Calculated properties

crystal	space group	case	method	result
dititanium carbide (Ti2C)	No. 166	-	DFT (r2SCAN)	ρ_calc 4.52 g cm⁻³; cohesive energy 6.39 eV per atom; density of states at the Fermi level 0.671 per eV per atom
TiGeF6	R3	(11-20) surface	DFT (r2SCAN)	E_surf 0.13 J/m2
AlPt8	No. 139	-	DFT (r2SCAN)	shear modulus G 76 GPa; tensile modulus 209 GPa
Al3Zn2Cd2Cu3Te8Se2	No. 5	H_i center	the study of a defect in DD-RSH-CAM (with r2SCAN's lattice and size correction)	donor ionisation energy E_C − E_D calculated with DD-RSH-CAM 1.11 eV; E_A − E_VBM of the defect (DD-RSH-CAM) 1.04 eV; deepest defect level from the nearest band edge (DD-RSH-CAM) 1.04 eV; E_f(H_i⁺) at the VBM (DD-RSH-CAM, relative to H2 gas) 0.99 eV